Simulation summary

| Compound | Symmetry | Method | Remark | ΔEf [eV atom⁻¹] |
|---|---|---|---|---|
| Ta2WSi2 | P4/mbm, tetragonal | PET-OMAD-S (machine-learned potential) | - | -0.51 |
| Pd6CuNiZn4 | I4/mmm | DFT-PBEsol | - | -0.41 |
| Ca4TeO3 | Pm-3m | DFT-PBEsol | - | -2.03 |
| MnPbSeTe | P4mm, tetragonal | r2SCAN+rVV10 | not the ground state | -0.55 |